pair of identically oriented H-MoTe2 monolayers gliding over each other from AbA BcB to AbA CaC stacking, vertical pressure Pz = 4 GPa, site labels in bottom-up order, uppercase anions | DFT (LDA) (remark: not checked against measurements) | single-layer 2D elastic constant C11 96.5 N/m | single-layer 2D elastic constant C12 20.2 N/m
surface reaction CH3O_ads → CH3_ads + O_ads on CoAl(110), Al/Co termination | rev-vdW-DF2 (remark: this method missed its lab check) | ETS − EIS, with the adsorbed reactant as initial state 1.43 eV